Computed values

Q: What does PBE give for an Al_Pt center in rhombohedral PtHg2GaPb2 [R-3m, No. 166] (1 in every 4 substituted)?
A: The N(E) within ~0.4 eV of EF is 0.411 states/eV per atom.

Q: What does PET-OMat-S+D3(BJ) (machine-learned potential) give for monoclinic ordered W0.5Mo0.5S1.25Te0.75 [Cm, No. 8]?
A: The formation energy from the elements is -0.6 eV atom⁻¹.